| compound | system | functional | remark | result |
|---|---|---|---|---|
| gallium zinc oxide (amorphous, 5 Ga per 1 Zn) | O atom (bonded to 1 Ga and 3 Zn; 3.07 Å from the defect) at interstitial H (charge -1; as H on metal; nearest metals Zn at 1.6 Å, Ga at 1.7 Å, Ga at 3.0 Å, Ga at 3.1 Å and Ga at 3.6 Å) | LAK on r²SCAN geometries | such values missed their lab check; a learned potential made the glass; usually not the lowest form at this charge | ¹⁷O quadrupolar coupling constant C_Q -3.76 MHz |
| amorphous InGaZnO_x (In/Ga/Zn molar ratio 4/1/1) | O atom (bonded to 3 In; 3.33 Å from the defect) at interstitial H (charge -1; as H on metal; nearest metals Zn at 1.6 Å, In at 1.9 Å, Ga at 2.8 Å, In at 2.9 Å and Ga at 3.0 Å) | r²SCAN | such values missed their lab check; a learned potential made the glass; usually not the lowest form at this charge; includes a lasting rearrangement of the glass | ¹⁷O quadrupolar coupling constant C_Q 3.51 MHz; η_Q 0.53 |
| indium gallium oxide (amorphous, 2 In per 1 Ga) | O atom (bonded to 3 In and 1 Ga; 2.93 Å from the defect) at interstitial H (charge -1; as a hydroxyl; nearest metals In at 2.5 Å, In at 2.6 Å, In at 2.7 Å, Ga at 2.8 Å and Ga at 3.1 Å) | r²SCAN | such values missed their lab check; a learned potential made the glass; metals trap two of the electrons, and in HSE06 such forms are almost never as stable as charge +1; includes a lasting rearrangement of the glass | ¹⁷O quadrupolar coupling constant C_Q 2.59 MHz; η_Q 0.82 |
| amorphous InGaZnO_x (In/Ga/Zn molar ratio 2/3/1) | O atom (bonded to 1 In, 2 Ga and 1 Zn; 2.51 Å from the defect) at an O vacancy holding one H (charge -1; as H on metal; the missing O was bonded to 2 In, 1 Ga and 1 Zn; nearest metals In at 1.7 Å, Zn at 2.2 Å, Ga at 2.3 Å, In at 3.1 Å and Ga at 3.4 Å) | r²SCAN | such values missed their lab check; a learned potential made the glass; it may ionize in a larger cell; metals trap two of the electrons, and in HSE06 such forms are almost never as stable as charge +1 | ¹⁷O quadrupolar coupling constant C_Q 2.18 MHz; η_Q 0.86 |
| gallium zinc oxide (amorphous, 1 Ga per 1 Zn) | O atom (bonded to 1 Ga and 3 Zn; 3.27 Å from the defect) at an O vacancy (charge +2; the missing O was bonded to 2 Ga and 2 Zn; nearest metals Ga at 1.8 Å, Ga at 2.0 Å, Zn at 2.1 Å, Zn at 2.6 Å and Zn at 3.4 Å) | HSE06 on r²SCAN geometries | such values missed their lab check; a learned potential made the glass | ¹⁷O quadrupolar coupling constant C_Q 2.23 MHz |
| gallium zinc oxide (amorphous, 1 Ga per 2 Zn) | O atom (of a hydroxyl; neighbours Ga at 2.02 Å (which has 4 O), Zn at 2.03 Å (4 O), Zn at 2.24 Å (5 O); H at 0.970 Å; 0.97 Å from the defect) at an O vacancy holding two H (charge +2; as one H on metal and a hydroxyl; the missing O was bonded to 1 Ga and 3 Zn; nearest metals Ga at 1.7 Å, Zn at 2.3 Å, Zn at 2.8 Å, Zn at 3.0 Å and Zn at 3.4 Å) | HSE06 on r²SCAN geometries | such values missed their lab check; a learned potential made the glass | ¹⁷O quadrupolar coupling constant C_Q -5.95 MHz; η_Q 0.36 |
| a-InGaZnO4 model prepared by cooling at 3 K/ps | O atom (bonded to 2 In, 1 Ga and 1 Zn; to 1 In, 1 Ga and 1 Zn without the defect; 2.43 Å from the defect) at an O vacancy holding one H (charge -1; as H on metal; the missing O was bonded to 3 Ga; nearest metals Ga at 1.7 Å, Ga at 2.0 Å, Ga at 2.2 Å, Ga at 3.0 Å and Zn at 3.3 Å) | LAK on r²SCAN geometries | such values missed their lab check; a learned potential made the glass; metals trap two of the electrons, and in HSE06 such forms are almost never as stable as charge +1 | ¹⁷O quadrupolar coupling constant C_Q 2.52 MHz |
| amorphous In-Zn oxide (In:Zn = 1:2) | O atom (bonded to 1 In and 3 Zn at 1.98 to 2.05 Å), defect-free, quenched sample 6 | LAK on r²SCAN geometries | such values missed their lab check; a learned potential made the glass | ¹⁷O quadrupolar coupling constant C_Q -1.85 MHz |